Compound & Space group & Functional & Compression modulus [GPa] \\
\hline
ordered W$_{0.5}$Mo$_{0.5}$N & Pmm2 & DFT (PBEsol) & 390 \\